Calculated properties

r²SCAN gives Sc3Hf2TiC4 (P3m1) an incompressibility of 132 GPa.